DFT results

Within DFT-r2SCAN, Au3Sn (Pmmn, No. 59) is found to have a ρ_calc of 15.37 g/cm^3, an energy relative to competing phases of 55 meV/atom, an atomization energy per atom of 3.39 eV per atom and a density of states at the Fermi level of 0.25 per eV per atom.
Experiment gives BaB2O4 (β, R3c) a density of 3.84 g/cm³ (single crystal, at 273 or 293 K). Within DFT-r2SCAN, BaB2O4 (Aea2, No. 41) is found to have a ρ_calc of 3.74 g/cm^3, an energy relative to competing phases of 12 meV/atom and an atomization energy per atom of 6.57 eV per atom.
Within DFT-r2SCAN, BaZnAsF (P4/nmm, No. 129) is found to have a ρ_calc of 5.75 g/cm^3, an energy relative to competing phases of -25 meV/atom and an atomization energy per atom of 3.93 eV per atom.
Within DFT-r2SCAN, RbPaS3 (Cmcm, No. 63) is found to have a ρ_calc of 4.76 g/cm^3, an energy relative to competing phases of 8 meV/atom and an atomization energy per atom of 5.01 eV per atom.